* NbAs [No. 109], freestanding 4.12-nm-thick (001)-oriented thin film, 28-atomic-layer slab, asymmetrically terminated, topmost layer Nb, 300 K, J ∥ lower-σ in-plane <100> axis: RPBE on rescaled r2SCAN geometries (remark: not checked against measurements) width-normalised ballistic conductance for a chemical potential shift of -0.2 eV 15.1 G₀/nm, width-normalised ballistic conductance for a chemical potential shift of -0.1 eV 12.2 G₀/nm, width-normalised ballistic conductance for a chemical potential shift of +0.1 eV 6.97 G₀/nm, width-normalised ballistic conductance for a chemical potential shift of +0.2 eV 9.70 G₀/nm
* α-cristobalite SiO2(101) with 4.9 single silanols per nm², band of the Si-O stretch of OH bonded to Si (mixed with the motion of the slab's own bonds; the higher in wavenumber of 2 such; one mode per cell) at the reacting site after the step O-H* + SiH3(NiPr2) → O-SiH3* + HNiPr2, 1.6 nm² cell: rev-vdW-DF2 (remark: another conformer than in r2SCAN+rVV10; the product may have lower forms) average bond length for the stretching mode 1.631 Å
* bare TiN(100), O atom (bonded to C and Si, and to Ti of the surface; O-C 1.42 Å, O-Si 1.78 Å, O-surface Ti 2.10 Å; one of 2 alike) of intact adsorbed Si(OEt)4, coverage 0.86 per nm²: r2SCAN ΔSCF on r2SCAN+rVV10 geometries (remark: its lab check passed, but had no case like this; the hole is probably overscreened in this small cell) EB(O 1s) (EF = 0, calibrated to one experimental line) 532.89 eV
* amorphous Ga-Zn-O with Ga:Zn = 1:2, Zn atom (bonded to 4 O; 3.01 Å from the defect) at an O vacancy holding one H (charge -1; as H on metal; the missing O was bonded to 1 Ga and 3 Zn; nearest metals Zn at 1.7 Å, Ga at 1.9 Å, Zn at 1.9 Å, Zn at 2.0 Å and Zn at 3.5 Å): DFT-r2SCAN (remark: not checked against measurements; a learned potential made the glass; it may ionize in a larger cell; metals trap two of the electrons, and in HSE06 such forms are almost never as stable as charge +1; without the cell's charged background, about 0.2 eV higher per unit of positive charge; with the core hole its sign may differ) initial-state Zn 1s core-level binding energy shift relative to the Zn average in the defect-free film -0.41 eV, Zn 1s binding energy shift in the initial-state approximation, relative to the same atom without the defect 0.01 eV
* hydroxyl-covered (0001) face of alpha-Al2O3 bearing 15.3 bridged OH groups per square nanometre, Si atom (in a molecule with no bond to the surface; bonded to N and 3 C) of intact adsorbed SiMe3(NEt2), coverage 0.73 × 10¹⁴ cm⁻²: HSE06 ΔSCF on r2SCAN+rVV10 geometries (remark: its lab check passed, but had no case like this) EB(Si 2p3/2) (adsorbate-free surface E_vac = 0, calibrated to one experimental line) 105.17 eV
* polar Pca2_1 Hf0.5Zr0.5O2(001) slab between the Ti faces of two TiN(111) electrodes shorted together, 8 cation planes thick, ordered alloy, rock-salt TiN strained to fit the film, abrupt single-domain model, polarization counted from cubic fluorite, with Ta in place of the metal of the electrode's first plane at its top interface, polarized toward the top interface, at the interface that the polarization points away from: r2SCAN+rVV10 (remark: not checked against measurements) surface density of contacts between the film's O and the electrode's Ti 22.7 per nm², shortest contact distance between film O and electrode Ti atoms 2.07 Å, mean separation of film O and electrode Ti atoms in contact across the interface 2.15 Å, surface density of contacts between the film's Zr and the electrode's Ti 13.9 per nm², shortest contact distance between film Zr and electrode Ti atoms 2.92 Å, mean separation of film Zr and electrode Ti atoms in contact across the interface 3.48 Å
* PbTiO3 (perovskite, 8 f.u. cell, 2 Zr in place of Ti), one quasi-random atomic arrangement, vanishing stress tensor, symmetry P4mm, pseudo-cubic axes a, b, c from shortest to longest: DFT (LDA) (remark: not checked against measurements; functionals give different forms of the perovskite cell) a-axis length 3.900 Å, b lattice parameter 3.900 Å, length of lattice vector c 4.177 Å, V/f.u. 63.52 Å3, mean bridging-anion bond angle between neighbouring octahedra 166.4 deg
* hydroxylated m-ZrO2(001) slab carrying 7.5 bridging OH groups per square nanometre, reaction O-H* + Ti(NMe2)4 → O-Ti(NMe2)3* + HNMe2 (first ligand exchange), slab area 1.07 nm² per cell: r2SCAN+rVV10 ε_HOMO of the starting slab relative to the vacuum level -7.09 eV, E_LUMO of the slab vs. vacuum (before the step) -2.70 eV, highest occupied level of the slab relative to the vacuum level after the reaction and removal of any gaseous product -4.95 eV, slab ε_LUMO referenced to the vacuum level (after the step, any evolved gas removed) -2.26 eV
* gaseous NbF4(NEtMe), name: (ethylmethylamido)tetrafluoroniobium: binary-encounter-Bethe (BEB) theory on G0W0 levels//ωB97X-D3(BJ) (remark: not checked against measurements) ⟨σ_ion v⟩ for Maxwellian electrons at kT_e = 2 eV 1.6e-16 m³/s, ⟨σ_ion v⟩ for Maxwellian electrons at kT_e = 3 eV 1.8e-15 m³/s, ⟨σ_ion v⟩ for Maxwellian electrons at kT_e = 5 eV 1.5e-14 m³/s, ⟨σ_ion v⟩ for Maxwellian electrons at kT_e = 10 eV 1e-13 m³/s
* OsAl [No. 221], Sb impurity, chemical potentials bounded by the elemental phases or spontaneous vacancy formation, competing compounds not considered: RPBE on r2SCAN geometries (remark: the same calculation in r2SCAN missed its lab check; this route is in doubt) equilibrium activation energy Q for diffusion via Os vacancies in the Os-rich limit, measured from its lowest-energy site 4.53 eV, equilibrium Ea for Al-vacancy-assisted diffusion from the ground-state site, Os-rich 5.34 eV, equilibrium Ea for Os-vacancy-assisted diffusion from the ground-state site, Al-rich 3.20 eV, equilibrium activation energy Q for diffusion via Al vacancies in the Al-rich limit, measured from its lowest-energy site 6.92 eV
* the reaction MoF6* + SiCl3* → MoF5* + SiCl3F* on Mo/Si-terminated tetragonal MoSi2(110): optB88-vdW//rev-vdW-DF2 (remark: the same calculation in rev-vdW-DF2 missed its lab check; DFT didn't follow the whole path) activation energy Ea (reference: reactants adsorbed separately) 0.52 eV
* Mo(110)-(2×1)-O, 0.5 ML O in threefold hollow sites, one impact of a neutral 15 eV Ar atom, incident along the normal, on a line that passes 0.97 Å from Mo 0.1 Å below the top and 1.70 Å from Mo at the top, slab at 0 K, depths below the host's highest atom, negative above it: r2SCAN molecular dynamics (remark: one trajectory, not a mean) slab KE at t = 162.9 fs 4.40 eV, slab KE at t = 288.9 fs 3.19 eV